Calculated properties

Calculations on a (1 1 0)-oriented Pd5NbMg4 surface (P4/mmm, no. 123) (thickness t = 8.3 Å) with r²SCAN yield a mean distance to the closest neighbouring atom of 2.683 Å, a z_max − z_min of the slab's atomic positions of 6.779 Å and a minimum interatomic distance of 2.631 Å.

With r²SCAN, we obtain for a (1 0 0)-oriented PdCo2Ti2 surface (P4/mbm, no. 127) (thickness t = 13.5 Å) a mean distance to the closest neighbouring atom of 2.453 Å, a z_max − z_min of the slab's atomic positions of 12.02 Å and a minimum interatomic distance of 2.322 Å.

With GGA-PBEsol, we obtain for a (0001)-oriented film of In3Ir2 (≈11 Å thick, In → Cd substitution at the outermost In sites) a mean distance to the closest neighbouring atom of 2.692 Å, a thickness t measured between outermost atomic centres of 9.395 Å and a shortest interatomic distance between a substituted site and the remainder of the film of 2.773 Å.

Calculations on a (10-10)-oriented Al2Ir3Mn surface (P-3m1, no. 164) (thickness t = 11.0 Å) with GGA-PBEsol yield a mean distance to the closest neighbouring atom of 2.508 Å, a z_max − z_min of the slab's atomic positions of 9.681 Å and a minimum interatomic distance of 2.397 Å.

Calculations on a (0 1 0)-oriented Al4Mg2Sr3 surface (C2/m, no. 12) (thickness t = 4.8 Å) with GGA-PBEsol yield a mean distance to the closest neighbouring atom of 2.923 Å, a z_max − z_min of the slab's atomic positions of 3.553 Å and a minimum interatomic distance of 2.658 Å.

Calculations on the (110) surface of DyS (Fm-3m) (7.8 Å film) with GGA-PBEsol (remark: not the ground state) yield a mean distance to the closest neighbouring atom of 2.701 Å, a z_max − z_min of the slab's atomic positions of 5.986 Å and a minimum interatomic distance of 2.643 Å.

With GGA-PBEsol, we obtain for a (1 0 0)-oriented SnGeSSe surface (Pmmn, no. 59) (thickness t = 4.0 Å) a mean distance to the closest neighbouring atom of 2.508 Å, a z_max − z_min of the slab's atomic positions of 2.011 Å and a minimum interatomic distance of 2.424 Å.

Calculations on a (1 0 1)-oriented AlAgLa4 surface (P4/mmm, no. 123) (thickness t = 10.9 Å) with r²SCAN yield a mean distance to the closest neighbouring atom of 3.158 Å, a z_max − z_min of the slab's atomic positions of 10.09 Å and a minimum interatomic distance of 3.087 Å.

Calculations on a (1 0 0)-oriented RhIr3 surface (I4/mmm, no. 139) (thickness t = 7.6 Å) with r²SCAN yield a mean distance to the closest neighbouring atom of 2.628 Å, a z_max − z_min of the slab's atomic positions of 5.726 Å and a minimum interatomic distance of 2.598 Å.

With r²SCAN, we obtain for a (0 0 1)-oriented GaAgCa2N surface (P2_1/m, no. 11) (thickness t = 14.7 Å) a mean distance to the closest neighbouring atom of 2.329 Å, a z_max − z_min of the slab's atomic positions of 12.41 Å and a minimum interatomic distance of 1.923 Å.

With HSE, we obtain for a (0 1 0)-oriented Al2Cs2P2S surface (C2/m, no. 12) (thickness t = 9.9 Å) a mean distance to the closest neighbouring atom of 2.613 Å, a z_max − z_min of the slab's atomic positions of 9.005 Å and a minimum interatomic distance of 2.237 Å.

Calculations on a (0 0 1)-oriented cadmium diarsenide surface (P2_1/c, no. 14) (thickness t = 12.3 Å) with r²SCAN yield a mean distance to the closest neighbouring atom of 2.468 Å, a z_max − z_min of the slab's atomic positions of 11.06 Å and a minimum interatomic distance of 2.287 Å.

Calculations on a (0 0 1)-oriented titania surface (Pnma, no. 62) (thickness t = 13.6 Å) with r²SCAN yield a mean distance to the closest neighbouring atom of 1.840 Å, a z_max − z_min of the slab's atomic positions of 12.33 Å and a minimum interatomic distance of 1.780 Å.

With r²SCAN, we obtain for a (1 1 0)-oriented AuSb surface (Fm-3m, no. 225) (thickness t = 6.0 Å) a mean distance to the closest neighbouring atom of 2.756 Å, a z_max − z_min of the slab's atomic positions of 3.842 Å and a minimum interatomic distance of 2.727 Å.

With r²SCAN, we obtain for a (11-20)-oriented AlRhCa2 surface (R3m, no. 160) (thickness t = 6.3 Å) a mean distance to the closest neighbouring atom of 2.681 Å, a z_max − z_min of the slab's atomic positions of 4.125 Å and a minimum interatomic distance of 2.309 Å.

Calculations on a (1 0 1)-oriented Ag3Pd4 surface (I4/mmm, no. 139) (thickness t = 8.3 Å) with r²SCAN yield a mean distance to the closest neighbouring atom of 2.718 Å, a z_max − z_min of the slab's atomic positions of 7.526 Å and a minimum interatomic distance of 2.641 Å.

With r²SCAN, we obtain for a (1 0 0)-oriented MoW2Nb2Ta surface (Cmmm, no. 65) (thickness t = 9.6 Å) a mean distance to the closest neighbouring atom of 2.660 Å, a z_max − z_min of the slab's atomic positions of 8.052 Å and a minimum interatomic distance of 2.563 Å.

Calculations on a (11-20)-oriented Sn3SeTe2 surface (P-3m1, no. 164) (thickness t = 4.4 Å) with r²SCAN yield a mean distance to the closest neighbouring atom of 2.850 Å, a z_max − z_min of the slab's atomic positions of 2.164 Å and a minimum interatomic distance of 2.751 Å.

With HSE, we obtain for a (1 0 1)-oriented AlGaSrS4 surface (P4/nbm, no. 125) (thickness t = 9.2 Å) a mean distance to the closest neighbouring atom of 2.311 Å, a z_max − z_min of the slab's atomic positions of 8.476 Å and a minimum interatomic distance of 2.101 Å.

Calculations on a (1 0 0)-oriented NiTiGe2 surface (P4/nmm, no. 129) (thickness t = 3.7 Å) with GGA-PBEsol yield a mean distance to the closest neighbouring atom of 2.406 Å, a z_max − z_min of the slab's atomic positions of 2.542 Å and a minimum interatomic distance of 2.383 Å.

With r²SCAN, we obtain for a (1 1 0)-oriented ZnBa2 surface (I4/mmm, no. 139) (thickness t = 14.3 Å) a mean distance to the closest neighbouring atom of 3.400 Å, a z_max − z_min of the slab's atomic positions of 11.73 Å and a minimum interatomic distance of 3.337 Å.

Calculations on a (10-10)-oriented film of RhHfAs (approximately 11 Å thick, indexed in the ordered unit cell, with Cr on the outermost Hf sites) with GGA-PBEsol yield a mean distance to the closest neighbouring atom of 2.524 Å, a thickness t measured between outermost atomic centres of 9.820 Å and a shortest interatomic distance between a substituted site and the remainder of the film of 2.471 Å.

With r²SCAN, we obtain for a (1 1 0)-oriented K2FrAs surface (Fm-3m, no. 225) (thickness t = 5.9 Å) a mean distance to the closest neighbouring atom of 3.383 Å, a z_max − z_min of the slab's atomic positions of 3.953 Å and a minimum interatomic distance of 3.255 Å.

With HSE, we obtain for a (11-20)-oriented TlLaSSe surface (R3m, no. 160) (thickness t = 4.3 Å) a mean distance to the closest neighbouring atom of 2.811 Å, a z_max − z_min of the slab's atomic positions of 2.081 Å and a minimum interatomic distance of 2.687 Å.

Calculations on the (100) surface of CaBe2N2 (I4/mcm) (11.1 Å film) with HSE yield a mean distance to the closest neighbouring atom of 1.751 Å, a z_max − z_min of the slab's atomic positions of 9.975 Å and a minimum interatomic distance of 1.505 Å.

Calculations on a (1 1 0)-oriented CoMnNbHf surface (F-43m, no. 216) (thickness t = 6.5 Å) with r²SCAN yield a mean distance to the closest neighbouring atom of 2.613 Å, a z_max − z_min of the slab's atomic positions of 4.594 Å and a minimum interatomic distance of 2.524 Å.

Calculations on a (10-10)-oriented Al3CuY3Ge2 surface (P-62m, no. 189) (thickness t = 6.0 Å) with GGA-PBEsol yield a mean distance to the closest neighbouring atom of 2.696 Å, a z_max − z_min of the slab's atomic positions of 4.777 Å and a minimum interatomic distance of 2.619 Å.

With r²SCAN, we obtain for a (1 0 0)-oriented MnBaPF surface (P4/nmm, no. 129) (thickness t = 7.9 Å) a mean distance to the closest neighbouring atom of 2.458 Å, a z_max − z_min of the slab's atomic positions of 6.482 Å and a minimum interatomic distance of 2.302 Å.

Calculations on a (1 1 0)-oriented GaAu2Zr surface (Fm-3m, no. 225) (thickness t = 7.0 Å) with r²SCAN yield a mean distance to the closest neighbouring atom of 2.831 Å, a z_max − z_min of the slab's atomic positions of 4.878 Å and a minimum interatomic distance of 2.767 Å.

Calculations on an isolated sheet of indium monosulfide (R-3m, no. 166) (1-layer) with HSE06+D3 yield a mean distance to the closest neighbouring atom of 2.518 Å, a thickness t measured between outermost atomic centres of 5.111 Å and an a of 3.873 Å.

With GGA-PBEsol, we obtain for a (10-10) film of SrMgAg2Ga2 (about 12 Å thick, with Au for the outermost Ag) a mean distance to the closest neighbouring atom of 2.721 Å and a thickness t measured between outermost atomic centres of 10.49 Å.

Calculations on a (0 1 0)-oriented Co2Cr surface (Cmcm, no. 63) (thickness t = 19.1 Å) with GGA-PBEsol yield a mean distance to the closest neighbouring atom of 2.408 Å, a z_max − z_min of the slab's atomic positions of 17.67 Å and a minimum interatomic distance of 2.386 Å.